{"compound": "Ba2Ir3ZnSn4", "space_group": "P-4m2", "system": "193Ir Mössbauer spectrum", "method": "r²SCAN", "mean isomer shift against Ir metal [mm/s]": 0.02}